When H2 adsorbed on amorphous Al2O3 with 7.2 F per nm² (molecularly adsorbed at 0.90 per nm²) is calculated with r2SCAN+rVV10 (remark: one small patch, and a learned potential made the glass; the surface is metastable, as it has a lower form), the q_ads (Bader, net) is 0.01 e and the vacuum level shift upon adsorption is -0.20 eV.
We ran rev-vdW-DF2 on Cp adsorbed on Ni/Si-terminated NiSi(010) (axes b < a < c) and found that its total net Bader charge summed over the adsorbate atoms is -1.73 e, its work function shift on adsorption at 1 adsorbate per 1.16 nm² is -0.66 eV and its largest harmonic frequency of the adsorbed species is 3088 1/cm.
We ran rev-vdW-DF2 on Mo(NH)Br3(ads) on β-Mo2N(001) (Mo/N-term.) (remark: the program warned about an electronic state) and found that its total net Bader charge summed over the adsorbate atoms is -1.19 e, its work function shift on adsorption at 1 adsorbate per 1.08 nm² is 0.06 eV and its largest harmonic frequency of the adsorbed species is 3363 1/cm.
We ran rev-vdW-DF2 on CH2CCHC adsorbed on Ru(0001) and found that its total net Bader charge summed over the adsorbate atoms is -0.89 e, its work function shift on adsorption at 1 adsorbate per 1.02 nm² is -0.33 eV and its largest harmonic frequency of the adsorbed species is 3017 1/cm.
We ran r2SCAN+rVV10 on ZrCl4 adsorbed on Si0.5Ge0.5(100)-(2×1), with one Cl on each dimer atom (coverage 0.82 per nm², intact) (remark: one random arrangement of the alloy) and found that its q_ads (Bader, net) is 0.00 e and its vacuum level shift upon adsorption is 0.23 eV.
We ran r2SCAN+rVV10 on NH2 adsorbed on chlorinated monoclinic HfO2(-111), with 2.3 terminal Cl and 6.9 bridging Cl per nm² (coverage 0.76 per nm², intact) and found that its q_ads (Bader, net) is -0.03 e, its vacuum level shift upon adsorption is -0.42 eV and its adsorbate magnetic moment, Hirshfeld spin analysis, magnitude is 0.77 μ_B.
When atomic H adsorbed on AlN(0001), with three F for every four top Al atoms (adsorbate density 1.00 nm^-2) is calculated with r2SCAN+rVV10 (remark: the slab has an unscreened polarization field; a bond of the surface opens), the q_ads (Bader, net) is 0.38 e, the vacuum level shift upon adsorption is -0.09 eV and the adsorbate magnetic moment, Hirshfeld spin analysis, magnitude is 0.02 μ_B.
When an adsorbed Rh atom on O-covered Rh(211) (O coverage 7.5 nm⁻²) (A = 1.07 nm²) is calculated with rev-vdW-DF2, the total net Bader charge summed over the adsorbate atoms is 0.34 e, the adsorption-induced work function change is 0.06 eV and the largest harmonic frequency of the adsorbed species is 236 1/cm.
We ran rev-vdW-DF2 on HBr adsorbed on Mo(110) already carrying 5.3 Br adatoms per square nanometre (A = 1.12 nm²) and found that its total net Bader charge summed over the adsorbate atoms is 0.00 e, its adsorption-induced work function change is -0.22 eV and its largest harmonic frequency of the adsorbed species is 2149 1/cm.
We ran r2SCAN+rVV10 on SiCl4 adsorbed on GaN(10-10) whose surface Ga and N atoms each bind a single F and a single H, respectively (molecularly adsorbed at 1.01 per nm²) (remark: at best metastable, as a reacted form is lower in r2SCAN+rVV10) and found that its q_ads (Bader, net) is 0.03 e and its vacuum level shift upon adsorption is -0.35 eV.
When GeH4 adsorbed on bare α-quartz SiO2(0001), closed by siloxane bridges (coverage 0.70 per nm², intact) is calculated with r2SCAN+rVV10, the q_ads (Bader, net) is 0.01 e and the vacuum level shift upon adsorption is 0.02 eV.
When Al(CH3)Cl adsorbed on Al-terminated RuAl(100) is calculated with rev-vdW-DF2, the total net Bader charge summed over the adsorbate atoms is 0.30 e, the work function shift on adsorption at 1 adsorbate per 1.07 nm² is 0.28 eV and the largest harmonic frequency of the adsorbed species is 2999 1/cm.